Computed values

Formula, System, Theory, Result
an intermediate of the gas-phase ligand exchange TiCl4 + AlI3 → TiCl3I + AlClI2, "singlet, with both the old and the new bonds", ωB97X-D3(BJ), Al-Cl distance (bond that the reaction forms) 2.21 Å; Al-Cl Mayer bond order (bond that the reaction forms) 0.79
gaseous AlCl(OSiH3), name: chloro(siloxo)aluminium, ωB97X-D3(BJ), Al-Cl distance 2.108 Å; Al-O distance 1.676 Å; Cl-Al-O angle 119 degrees
the reactant complex of the gas-phase ligand exchange ZnCl2 + AlH(CH3)2 → ZnHCl + Al(CH3)2Cl, singlet, ωB97X-D3(BJ), Al-Cl distance (bond that the reaction forms) 2.29 Å; Al-Cl Mayer bond order (bond that the reaction forms) 0.58
product-side complex on the gas-phase ligand-exchange pathway from CuCl + AlI3 to CuI + AlClI2, S = 0, ωB97X-D3(BJ), Al-Cl distance (bond that the reaction forms) 2.09 Å; Al-Cl Mayer bond order (bond that the reaction forms) 1.21
product-side complex on the gas-phase ligand-exchange pathway from Ti(CH3)Cl3 + Al(CH3)3 to Ti(CH3)2Cl2 + Al(CH3)2Cl, S = 0, ωB97X-D3(BJ), Al-Cl distance (bond that the reaction forms) 2.27 Å; Al-Cl Mayer bond order (bond that the reaction forms) 0.63
gaseous AlCl, name: aluminium monochloride, ωB97X-D3(BJ), Al-Cl distance 2.139 Å
"Al(CH3)2Cl + HCOOH → Al(HCOO)(CH3)2 + HCl TS (protolysis, gas phase)", on the singlet surface, ωB97X-D3(BJ), Al-Cl distance (breaking bond) 2.84 Å; Al-Cl Mayer bond order (breaking bond) 0.25; H-O distance (breaking bond) 1.81 Å; H-O Mayer bond order (breaking bond) 0.03; Al-O distance (forming bond) 1.84 Å; Al-O Mayer bond order (forming bond) 0.91
an intermediate of the gas-phase ligand exchange ScCl3 + AlH3 → ScHCl2 + AlH2Cl, "singlet, with both the old and the new bonds", ωB97X-D3(BJ), Al-Cl distance (bond that the reaction forms) 2.32 Å; Al-Cl Mayer bond order (bond that the reaction forms) 0.58
gaseous AlCl2(NCO)⁻, "doublet, anion of: dichloro(isocyanato)aluminium", ωB97X-D3(BJ), Al-Cl distance (center to ligand) 2.188 Å; Al-N distance 1.848 Å; Cl-Al-Cl angle 108 degrees; Cl-Al-N angle 107 degrees
intermediate formed when NbCl5 undergoes gas-phase ligand exchange with AlH(CH3)2 to yield NbHCl4 and Al(CH3)2Cl, "S = 0, new bonds formed and old bonds not yet broken", ωB97X-D3(BJ), Al-Cl distance (bond that the reaction forms) 2.25 Å; Al-Cl Mayer bond order (bond that the reaction forms) 0.66
AlF3 + SiCl4 → AlClF2 + SiCl3F (gas-phase ligand exchange), -, ωB97X-D3(BJ), Al-Cl distance (new bond in the first product) 2.06 Å; Al-Cl Mayer bond order (new bond in the first product) 1.27; Hirshfeld charge on the Al in the first product 0.75 e; Si-F distance (new bond in the second product) 1.58 Å; Si-F Mayer bond order (new bond in the second product) 1.18; Hirshfeld charge on the Si in the second product 0.42 e
prereaction complex for the ligand exchange ScCl3(g) + Al(CH3)3(g) → Sc(CH3)Cl2(g) + Al(CH3)2Cl(g), S = 0, ωB97X-D3(BJ), Al-Cl distance (bond that the reaction forms) 5.30 Å; Al-Cl Mayer bond order (bond that the reaction forms) 0.00
transition state of the gas-phase ligand exchange BCl3 + Al(N(CH3)2)3 → BCl2N(CH3)2 + Al(N(CH3)2)2Cl, step 2 of 2 on the singlet surface, ωB97X-D3(BJ), Al-Cl distance (bond that the reaction forms) 2.21 Å; Al-Cl Mayer bond order (bond that the reaction forms) 0.81
intermediate formed when NbCl5 undergoes gas-phase ligand exchange with Al(CH3)3 to yield Nb(CH3)Cl4 and Al(CH3)2Cl, "S = 0, new bonds formed and old bonds not yet broken", ωB97X-D3(BJ), Al-Cl distance (bond that the reaction forms) 2.23 Å; Al-Cl Mayer bond order (bond that the reaction forms) 0.63
gas-phase abstraction TS for AlCl3 + H → AlCl2 + HCl, on the doublet potential energy surface, ωB97X-D3(BJ), Al-Cl distance (breaking bond) 2.51 Å; Al-Cl Mayer bond order (breaking bond) 0.49; H-Cl distance (forming bond) 1.39 Å; H-Cl Mayer bond order (forming bond) 0.68
the transition state of the gas-phase ligand exchange WCl6 + AlH3 → WHCl5 + AlH2Cl, singlet path, ωB97X-D3(BJ), Al-Cl distance (forming bond) 2.40 Å; Al-Cl Mayer bond order (forming bond) 0.42
an intermediate of the gas-phase ligand exchange CuCl + AlH(CH3)2 → CuH + Al(CH3)2Cl, "singlet, with both the old and the new bonds", ωB97X-D3(BJ), Al-Cl distance (bond that the reaction forms) 2.35 Å; Al-Cl Mayer bond order (bond that the reaction forms) 0.58
the reactant complex of the gas-phase insertion Al(CH3)2Cl + SiH2 → Al(SiH2Cl)(CH3)2, singlet, ωB97X-D3(BJ), Al-Cl distance (bond that the reaction breaks) 2.11 Å; Al-Cl Mayer bond order (bond that the reaction breaks) 1.17; Al-Si distance (bond that the reaction forms) 2.51 Å; Al-Si Mayer bond order (bond that the reaction forms) 0.47; Si-Cl distance (bond that the reaction forms) 3.92 Å; Si-Cl Mayer bond order (bond that the reaction forms) 0.00
the gas-phase ligand exchange AlH(CH3)2 + AlCl3 → AlH(CH3)Cl + Al(CH3)Cl2, -, ωB97X-D3(BJ), Al-Cl distance (new bond in the first product) 2.10 Å; Al-Cl Mayer bond order (new bond in the first product) 1.16; Hirshfeld charge on the Al in the first product 0.55 e; Al-C distance (new bond in the second product) 1.93 Å; Al-C Mayer bond order (new bond in the second product) 1.13; Hirshfeld charge on the Al in the second product 0.56 e
formation of Al(SiClF2)Cl2 from AlCl3 and SiF2 via gas-phase insertion, -, ωB97X-D3(BJ), Al-Cl distance (reacting bond in the first reactant) 2.07 Å; Al-Cl Mayer bond order (reacting bond in the first reactant) 1.27; Hirshfeld charge on the Al in the first reactant 0.54 e
the transition state of the gas-phase ligand exchange Al(CH3)2Cl + Si2H6 → AlH(CH3)2 + SiH3SiH2Cl, singlet path, ωB97X-D3(BJ), Al-Cl distance (breaking bond) 2.29 Å; Al-Cl Mayer bond order (breaking bond) 0.61; Si-H distance (breaking bond) 1.72 Å; Si-H Mayer bond order (breaking bond) 0.44; Al-H distance (forming bond) 1.68 Å; Al-H Mayer bond order (forming bond) 0.46
gaseous AlCl3(NMe3), -, PBE0-D3(BJ), Al-Cl distance (centre to ligand) 2.118 Å; Al-N distance (centre to ligand) 2.004 Å; intrinsic atomic orbital charge on the central Al 0.95 e; Bader charge on the central Al 2.44 e
gaseous AlClBr⁻, "singlet, anion of: bromochloroaluminium", ωB97X-D3(BJ), Al-Cl distance 2.262 Å; Al-Br distance 2.463 Å; Br-Al-Cl angle 98 degrees
product complex of the gas-phase ligand exchange TaCl5 + Al(N(CH3)2)3 → Ta(N(CH3)2)Cl4 + Al(N(CH3)2)2Cl, S = 0, ωB97X-D3(BJ), Al-Cl distance (bond that the reaction forms) 2.13 Å; Al-Cl Mayer bond order (bond that the reaction forms) 1.16
prereaction complex for the ligand exchange PtCl2(CO)2(g) + AlI3(g) → PtClI(CO)2(g) + AlClI2(g), S = 0, ωB97X-D3(BJ), Al-Cl distance (bond that the reaction forms) 2.30 Å; Al-Cl Mayer bond order (bond that the reaction forms) 0.66
gaseous AlCl(OH2)⁻, "doublet, in loosely held pieces, anion of: aquachloroaluminium", ωB97X-D3(BJ), Al-Cl distance 2.301 Å; Al-O distance 3.651 Å
first-order saddle point on the gas-phase ligand-exchange pathway from VOCl3 + AlH3 to VH(O)Cl2 + AlH2Cl, on the singlet surface, ωB97X-D3(BJ), Al-Cl distance (forming bond) 3.03 Å; Al-Cl Mayer bond order (forming bond) 0.12
gaseous AlCl2(hfac)⁺, "doublet, cation of: dichloro(hexafluoroacetylacetonato)aluminium", ωB97X-D3(BJ), Al-Cl distance (center to ligand) 2.045 Å; Al-O distance (center to ligand) 1.916 Å; Cl-Al-Cl angle 136 degrees; smallest Cl-Al-O angle 105 degrees; largest Cl-Al-O angle 106 degrees; O-Al-O angle 90 degrees
AlCl3 + Al(CH3)3 → Al(CH3)Cl2 + Al(CH3)2Cl (gas-phase ligand exchange), -, ωB97X-D3(BJ), Al-Cl distance (reacting bond in the first reactant) 2.07 Å; Al-Cl Mayer bond order (reacting bond in the first reactant) 1.27; Hirshfeld charge on the Al in the first reactant 0.54 e; Al-C distance (reacting bond in the second reactant) 1.96 Å; Al-C Mayer bond order (reacting bond in the second reactant) 1.05; Hirshfeld charge on the Al in the second reactant 0.59 e
gas-phase ligand exchange Al(CH3CH(CH3)O)(CH3)2 + AlCl3 → Al(CH3)2Cl + Al(CH3CH(CH3)O)Cl2, -, ωB97X-D3(BJ), Al-Cl distance (new bond in the first product) 2.11 Å; Al-Cl Mayer bond order (new bond in the first product) 1.14; Hirshfeld charge on the Al in the first product 0.58 e; Al-O distance (new bond in the second product) 1.67 Å; Al-O Mayer bond order (new bond in the second product) 1.27; Hirshfeld charge on the Al in the second product 0.59 e
product complex for the gas-phase silylation reaction Al(CH3)2Cl + SiHCl3 → Al(SiCl3)(CH3)2 + HCl, S = 0, ωB97X-D3(BJ), Al-Cl distance (bond that the reaction breaks) 2.54 Å; Al-Cl Mayer bond order (bond that the reaction breaks) 0.37; H-Si distance (bond that the reaction breaks) 2.90 Å; H-Si Mayer bond order (bond that the reaction breaks) 0.00; Al-Si distance (bond that the reaction forms) 2.46 Å; Al-Si Mayer bond order (bond that the reaction forms) 0.74
an intermediate of the gas-phase ligand exchange Ti(CH3)Cl3 + Al(CH3)3 → Ti(CH3)2Cl2 + Al(CH3)2Cl, "singlet, with both the old and the new bonds", ωB97X-D3(BJ), Al-Cl distance (bond that the reaction forms) 2.22 Å; Al-Cl Mayer bond order (bond that the reaction forms) 0.73